{"formula": "Sn3Ba8GeP8", "sg": "P1", "xc": "vdW-DF", "remark": "doubtful: it includes the strain energy of another functional's geometry", "enthalpy of formation [eV per atom]": -0.96}